Calculations on Si-doped GaAlAs₂ (P-4m2, 1.4×10²¹ cm⁻³, 12.5% of Ga sites substituted) (non-SOC calculation, ordered alloy host at its undoped r2SCAN lattice constants, periodic neutral impurity array) with LAK on r2SCAN geometries (remark: not checked against measurements) yield a root-mean-square matrix element for electron scattering by dopants, multiplied by the cell volume, at wavevector transfer 1.11 Å⁻¹ and 0.00 eV from the band edge of 75 eV Å³. With HSE06 on r2SCAN geometries, we obtain for Si3Ge (P-4m2) with Bi on 1.04% of the Si sites (3.8×10²⁰ cm⁻³) (ordered alloy, periodic array of neutral dopants, site beside 2 Si and 2 Ge, at the undoped r2SCAN lattice, site symmetry mm2, no spin-orbit coupling) (remark: not checked against measurements; another form is close in energy, and other methods may prefer it) a root-mean-square matrix element for electron scattering by dopants, multiplied by the cell volume, at wavevector transfer 0.57 Å⁻¹ and 0.21 eV from the band edge of 45 eV Å³. Calculations on wurtzite-phase CdSe (P6_3mc) with an Br concentration of 2.4×10²⁰ cm⁻³ (1.39% of the Se sites) (neutral dopant repeated periodically, cell clamped at the dopant-free r2SCAN+rVV10 lattice, SO coupling ignored) with TASK on r2SCAN geometries (remark: not checked against measurements) yield a root-mean-square matrix element for electron scattering by dopants, multiplied by the cell volume, at wavevector transfer 0.30 Å⁻¹ and 0.56 eV from the band edge of 140 eV Å³. With HSE06 on r2SCAN geometries, we obtain for Ga-site-doped GaAs (F-43m) with 6.9×10²⁰ Tl atoms per cm³ (3.12% of that sublattice) (periodic neutral impurities, r2SCAN lattice of the undoped host, spin-orbit coupling neglected) (remark: not checked against measurements) a root-mean-square matrix element for electron scattering by dopants, multiplied by the cell volume, at wavevector transfer 0.96 Å⁻¹ and 0.42 eV from the band edge of 10 eV Å³. Calculations on oxygen-doped 2H-MoS₂ (P63/mmc) at a doping level of 7.7×10²⁰ atoms/cm³ (2.08% S-site substitution) (periodically doped bulk layered solid, neutral dopants, cell held at the pristine r2SCAN+rVV10 size and shape, no spin-orbit interaction) with r2SCAN on r2SCAN+rVV10 geometries (remark: not checked against measurements) yield a root-mean-square matrix element for electron scattering by dopants, multiplied by the cell volume, at wavevector transfer 1.32 Å⁻¹ and 0.00 eV from the band edge of 40 eV Å³. Calculations on Zn2SnO4 (P4122) with H on 3.12% of the O sites (1.5×10²¹ cm⁻³) (periodic array of neutral dopants, site beside 3 Zn and 1 Sn, at the undoped r2SCAN lattice, site symmetry 1, no spin-orbit coupling) with r²SCAN (remark: not checked against measurements) yield a root-mean-square matrix element for electron scattering by dopants, multiplied by the cell volume, at wavevector transfer 0.81 Å⁻¹ and 1.69 eV from the band edge of 170 eV Å³. With LAK on r2SCAN geometries, we obtain for cubic ZnS (F-43m) with Cl on 3.12% of the S sites (8.0×10²⁰ cm⁻³) (periodic array of neutral dopants, at the undoped r2SCAN lattice, no spin-orbit coupling) (remark: not checked against measurements) a root-mean-square matrix element for electron scattering by dopants, multiplied by the cell volume, at wavevector transfer 0.58 Å⁻¹ and 1.17 eV from the band edge of 54 eV Å³. With LAK on r2SCAN geometries, we obtain for MgZnO₂:H (space group Pmc2₁) with H substituting 3.12% of O, [H_O] = 1.3×10²¹ cm⁻³ (ordered alloy, periodic array of neutral dopants, site beside 2 Mg and 2 Zn, at the undoped r2SCAN lattice, site symmetry m, no spin-orbit coupling) (remark: not checked against measurements; another form is close in energy, and other methods may prefer it) a root-mean-square matrix element for electron scattering by dopants, multiplied by the cell volume, at wavevector transfer 0.74 Å⁻¹ and 1.26 eV from the band edge of 180 eV Å³.